Simulation summary

* Pt8Ag [I4/mmm]: vdW-DF3-opt1 formation energy per atom 0.02 eV/atom
* ZnTaN2 [P4/mmm]: PET-OMat-S (machine-learned potential) formation energy per atom -0.50 eV/atom
* MoNbPtRu [Pmmm]: r2SCAN+SOC formation energy per atom -0.35 eV/atom
* Hf2MnW3 [R-3m]: MACE-MPA-0 (machine-learned potential) formation energy per atom -0.19 eV/atom